Compound; Space group; Case; Functional; Remark; Electron effective mass [m₀]
AgAuSnO2; C2/c; -; GGA-PBEsol; -; 0.41
C8H7BrO2; P-1; -; DFT-LDA; doubtful; 6.44
ZnSiSbAs; I212121; -; GGA-PBEsol; -; 0.05
CaTlInPbBr6; R3; -; SCAN; doubtful; 1.11
SrLu2HfO6; R-3; -2% biaxial strain in the (0001) plane; GGA-PBEsol; -; 0.43
pyrite-type MgSe2; -; -; rSCAN; -; 0.67
HfSn3S6Se2; P3m1; -; SOGGA; -; 0.50
C5H8NO3PS; P21/c; at 1.5 GPa; HSE06+D3(BJ); doubtful; 6.46